Calculated properties

compound	space group	system	method	result
cadmium magnesium zinc selenide Cd2MgZnSe4	P222_1	-	MACE-MPA-0 (machine-learned potential)	lowest zone-centre optic mode frequency (negative when imaginary) 39.89 cm^-1
titanium molybdenum aluminum carbide TiMoAlC	P-3m1	under 6 GPa	DFT-PBEsol	D(E) averaged from about 0.2 eV below to about 0.2 eV above E_F 0.303 states/eV per atom
BNbO4	I4_1/amd	-	r²SCAN+D3(BJ)	enthalpy of formation -2.82 eV per atom
lead(II) selenide	-	2D sheet, ε_biax = -1% in plane	hybrid DFT (HSE06)	electron affinity (EA) 2.89 eV